{"formula": "tetragonal EuH2SiO4", "sg": "I-42d", "xc": "r²SCAN", "mean Bader effective charge Q_B of Eu [e]": 1.65, "mean Bader effective charge Q_B of H [e]": 0.64, "mean Bader effective charge Q_B of Si [e]": 3.30, "mean Bader effective charge Q_B of O [e]": -1.56}
{"formula": "CuMg30ZnO32", "sg": "P4/mmm", "xc": "r2SCAN+U", "mean Bader effective charge Q_B of Cu [e]": 1.16, "mean Bader effective charge Q_B of Mg [e]": 1.74, "mean Bader effective charge Q_B of Zn [e]": 1.30, "mean Bader effective charge Q_B of O [e]": -1.71}
{"formula": "Ti5Mn3", "sg": "P4/mmm", "xc": "r²SCAN", "mean Bader effective charge Q_B of Ti [e]": 0.89, "mean Bader effective charge Q_B of Mn [e]": -1.49}
{"formula": "monoclinic YCe2Li3Se6", "sg": "C2/m", "xc": "r²SCAN", "mean Bader effective charge Q_B of Li [e]": 0.91, "mean Bader effective charge Q_B of Ce [e]": 1.80, "mean Bader effective charge Q_B of Y [e]": 1.96, "mean Bader effective charge Q_B of Se [e]": -1.38}
{"formula": "SrSO3", "sg": "P21/m", "xc": "r²SCAN", "mean Bader effective charge Q_B of Sr [e]": 1.69, "mean Bader effective charge Q_B of S [e]": 2.59, "mean Bader effective charge Q_B of O [e]": -1.43}
{"formula": "rhombohedral TlCs2SbF6", "sg": "R3", "xc": "r²SCAN", "mean Bader effective charge Q_B of Cs [e]": 0.91, "mean Bader effective charge Q_B of Tl [e]": 0.84, "mean Bader effective charge Q_B of Sb [e]": 2.21, "mean Bader effective charge Q_B of F [e]": -0.81}
{"formula": "orthorhombic ScPO4", "sg": "Cmcm", "xc": "r²SCAN", "mean Bader effective charge Q_B of Sc [e]": 2.21, "mean Bader effective charge Q_B of P [e]": 3.89, "mean Bader effective charge Q_B of O [e]": -1.52}
{"formula": "Sr2AuIn2", "sg": "C2/m", "xc": "r²SCAN", "mean Bader effective charge Q_B of Sr [e]": 1.34, "mean Bader effective charge Q_B of Au [e]": -1.37, "mean Bader effective charge Q_B of In [e]": -0.66}
{"formula": "CaAl2Br8", "sg": "C2/m", "xc": "r2SCAN+rVV10", "mean Bader effective charge Q_B of Ca [e]": 1.57, "mean Bader effective charge Q_B of Al [e]": 2.36, "mean Bader effective charge Q_B of Br [e]": -0.79}
{"formula": "monoclinic C18H16N4Pt", "sg": "C2/c", "xc": "r2SCAN+rVV10", "mean Bader effective charge Q_B of N [e]": -1.35, "mean Bader effective charge Q_B of H [e]": 0.08, "mean Bader effective charge Q_B of Pt [e]": 0.79, "mean Bader effective charge Q_B of C [e]": 0.19}
{"formula": "Pb2SnF8", "sg": "C2/m", "xc": "r²SCAN", "mean Bader effective charge Q_B of Pb [e]": 1.66, "mean Bader effective charge Q_B of Sn [e]": 2.84, "mean Bader effective charge Q_B of F [e]": -0.77}
{"formula": "rhombohedral Co2CuCsCl8", "sg": "R-3", "xc": "r2SCAN+U+rVV10", "mean Bader effective charge Q_B of Cs [e]": 0.88, "mean Bader effective charge Q_B of Cu [e]": 1.13, "mean Bader effective charge Q_B of Co [e]": 1.23, "mean Bader effective charge Q_B of Cl [e]": -0.56}
{"formula": "monoclinic In2Rb2Sb3", "sg": "P2_1/c", "xc": "r2SCAN+rVV10", "mean Bader effective charge Q_B of Rb [e]": 0.75, "mean Bader effective charge Q_B of In [e]": 0.43, "mean Bader effective charge Q_B of Sb [e]": -0.79}
{"formula": "Zr3Sn", "sg": "Pm-3m", "xc": "r²SCAN", "mean Bader effective charge Q_B of Zr [e]": 0.57, "mean Bader effective charge Q_B of Sn [e]": -1.70}
{"formula": "BaCuSi2O6", "sg": "I4/mmm", "xc": "r²SCAN", "mean Bader effective charge Q_B of Ba [e]": 1.70, "mean Bader effective charge Q_B of Cu [e]": 1.17, "mean Bader effective charge Q_B of Si [e]": 3.33, "mean Bader effective charge Q_B of O [e]": -1.59}
{"formula": "rhombohedral Np3Sr2BaN8", "sg": "R3m", "xc": "r²SCAN", "mean Bader effective charge Q_B of Ba [e]": 1.45, "mean Bader effective charge Q_B of Sr [e]": 1.52, "mean Bader effective charge Q_B of Np [e]": 2.32, "mean Bader effective charge Q_B of N [e]": -1.43}
{"formula": "orthorhombic GaCuNi14", "sg": "Amm2", "xc": "r²SCAN", "mean Bader effective charge Q_B of Ni [e]": -0.03, "mean Bader effective charge Q_B of Cu [e]": -0.01, "mean Bader effective charge Q_B of Ga [e]": 0.41}
{"formula": "Na2Mn3O7", "sg": "P-1", "xc": "r2SCAN+U", "mean Bader effective charge Q_B of Na [e]": 0.89, "mean Bader effective charge Q_B of Mn [e]": 1.99, "mean Bader effective charge Q_B of O [e]": -1.11}
{"formula": "cubic GaZnPdSc", "sg": "F-43m", "xc": "r²SCAN", "mean Bader effective charge Q_B of Sc [e]": 1.46, "mean Bader effective charge Q_B of Pd [e]": -1.00, "mean Bader effective charge Q_B of Zn [e]": -0.14, "mean Bader effective charge Q_B of Ga [e]": -0.32}
{"formula": "Rb3NaPa3Se8", "sg": "R-3m", "xc": "r2SCAN+rVV10", "mean Bader effective charge Q_B of Rb [e]": 0.81, "mean Bader effective charge Q_B of Na [e]": 0.85, "mean Bader effective charge Q_B of Pa [e]": 2.11, "mean Bader effective charge Q_B of Se [e]": -1.20}
{"formula": "monoclinic Cs2RbFeC6N6", "sg": "P2_1/c", "xc": "r²SCAN", "mean Bader effective charge Q_B of Cs [e]": 0.91, "mean Bader effective charge Q_B of Rb [e]": 0.90, "mean Bader effective charge Q_B of Fe [e]": 1.22, "mean Bader effective charge Q_B of C [e]": 0.82, "mean Bader effective charge Q_B of N [e]": -1.47}
{"formula": "tetragonal Ga2Au5Sr2", "sg": "P4/mmm", "xc": "r²SCAN", "mean Bader effective charge Q_B of Sr [e]": 1.45, "mean Bader effective charge Q_B of Au [e]": -0.72, "mean Bader effective charge Q_B of Ga [e]": 0.36}
{"formula": "monoclinic NpAcTl2Se4", "sg": "P2/m", "xc": "r2SCAN+rVV10", "mean Bader effective charge Q_B of Tl [e]": 0.55, "mean Bader effective charge Q_B of Ac [e]": 1.97, "mean Bader effective charge Q_B of Np [e]": 1.79, "mean Bader effective charge Q_B of Se [e]": -1.22}
{"formula": "monoclinic CeTlP2S6", "sg": "P2_1/c", "xc": "r²SCAN", "mean Bader effective charge Q_B of Tl [e]": 0.69, "mean Bader effective charge Q_B of Ce [e]": 1.95, "mean Bader effective charge Q_B of P [e]": 1.39, "mean Bader effective charge Q_B of S [e]": -0.90}
{"formula": "Sc4FeAg3", "sg": "P4/mmm", "xc": "r²SCAN", "mean Bader effective charge Q_B of Sc [e]": 1.48, "mean Bader effective charge Q_B of Fe [e]": -1.53, "mean Bader effective charge Q_B of Ag [e]": -1.46}
{"formula": "La2Fe2O3S2", "sg": "I4/mmm", "xc": "r²SCAN", "mean Bader effective charge Q_B of La [e]": 2.07, "mean Bader effective charge Q_B of Fe [e]": 1.20, "mean Bader effective charge Q_B of O [e]": -1.34, "mean Bader effective charge Q_B of S [e]": -1.26}
{"formula": "C15H12N4O4S", "sg": "P-1", "xc": "r2SCAN+rVV10", "mean Bader effective charge Q_B of C [e]": 0.31, "mean Bader effective charge Q_B of H [e]": 0.17, "mean Bader effective charge Q_B of O [e]": -0.87, "mean Bader effective charge Q_B of N [e]": -0.92, "mean Bader effective charge Q_B of S [e]": 0.44}
{"formula": "LiBa3NbO6", "sg": "R-3c", "xc": "r²SCAN", "mean Bader effective charge Q_B of Li [e]": 0.91, "mean Bader effective charge Q_B of Ba [e]": 1.54, "mean Bader effective charge Q_B of Nb [e]": 2.79, "mean Bader effective charge Q_B of O [e]": -1.39}
{"formula": "tetragonal Mo3Lu2O12", "sg": "P-42_1m", "xc": "r²SCAN", "mean Bader effective charge Q_B of Lu [e]": 2.32, "mean Bader effective charge Q_B of Mo [e]": 2.76, "mean Bader effective charge Q_B of O [e]": -1.08}
{"formula": "Ac2HgO2", "sg": "I4/mmm", "xc": "r2SCAN+rVV10", "mean Bader effective charge Q_B of Hg [e]": -1.16, "mean Bader effective charge Q_B of Ac [e]": 2.04, "mean Bader effective charge Q_B of O [e]": -1.46}
{"formula": "FrCu2BrCl2", "sg": "P21/m", "xc": "r2SCAN+rVV10", "mean Bader effective charge Q_B of Fr [e]": 0.88, "mean Bader effective charge Q_B of Cu [e]": 0.54, "mean Bader effective charge Q_B of Br [e]": -0.54, "mean Bader effective charge Q_B of Cl [e]": -0.71}
{"formula": "PdZn3", "sg": "Pmmn", "xc": "r²SCAN", "mean Bader effective charge Q_B of Pd [e]": -0.68, "mean Bader effective charge Q_B of Zn [e]": 0.23}